1. atomic Br on the Si-terminated MoSi2(112) surface (tetragonal phase): rev-vdW-DF2 (remark: this method missed its lab check) adsorption energy (negative if bound) -3.25 eV, formation energy (against HBr(g) and H2(g)) -1.56 eV
2. AlEt3 adsorbed on bare amorphous InGaZnO4, molecularly adsorbed at 0.86 per nm²: rev-vdW-DF2//r²SCAN+rVV10 (remark: not checked against measurements; one small patch, and a learned potential made the glass; counts from the monomer, though the vapour can be largely dimers; at best metastable, as a reacted form is lower in r2SCAN+rVV10) adsorption energy (negative if bound) -2.20 eV